DFT results

DFT-r2SCAN predicts that tetragonal TbScGe (I4/mmm) (remark: metallic, and in good metals electrons carry most of the heat) has a Pugh ratio (K/G) of 1.44, a longitudinal sound velocity of 4.73 km/s, a sound velocity v<sub>T</sub> (shear mode) of 2.84 km/s, a mean acoustic wave velocity of 3.14 km/s, a Debye characteristic temperature of 327 K and a κ<sub>min</sub> of 0.71 W/mK.

r2SCAN+rVV10 gives C14H17NO2 (P21) a hull distance of 150 meV atom⁻¹, a cohesive energy of 4.83 eV per atom and a ρ of 1.33 g/cm³.